Simulation summary

formula & symmetry & system & theory & remark & highest optical phonon frequency at Γ [cm⁻¹] \\
\hline
Hf$_{2}$TiN & Immm, #71 & - & PET-OMat-S (machine-learned potential) & without LO-TO splitting & 614 \\
ordered Mg$_{0.75}$Cd$_{0.25}$Te & P$\bar{4}$3m, #215 & -1.5% [111] uniaxial strain & r2SCAN & without LO-TO splitting & 273 \\
CdZn2Se3 & Imm2 & at 4 GPa & r2SCAN & without LO-TO splitting & 241 \\
rhodium monoarsenide (RhAs) & P6$_{3}$/mmc, #194 & at the lattice parameters of RhSb & MACE-MPA-0 (machine-learned potential) & without LO-TO splitting & 143 \\
ordered GaP$_{0.75}$Sb$_{0.25}$ & I$\bar{4}$2m, #121 & - & r2SCAN & without LO-TO splitting & 368 \\
Tl3VO4 & Imm2 & +0.75% uniaxial strain along [100] & PBEsol & without LO-TO splitting & 818 \\
NbMo$_{4}$ & R$\bar{3}$m, #166 & - & r2SCAN & without LO-TO splitting & 248 \\
In4BSb5 & Imm2 & - & PET-OMAD-S (machine-learned potential) & without LO-TO splitting & 518 \\
Cu$_{2}$CaGeTe$_{4}$ & I$\bar{4}$2m, #121 & (100)-plane biaxial strain: -2.4%, cell clamped out of plane & PBEsol & without LO-TO splitting & 239 \\
YCo$_{3}$B$_{2}$ & P6/mmm, #191 & P = 15 GPa & PBEsol & without LO-TO splitting & 690 \\
ordered In$_{0.5}$Ga$_{0.5}$S & Pmn2$_{1}$, #31 & -2.4% [010] uniaxial strain & r2SCAN & without LO-TO splitting & 379 \\
In$_{6}$GaN$_{2}$As$_{5}$ & R3m, #160 & - & PET-OMAD-S (machine-learned potential) & without LO-TO splitting & 512 \\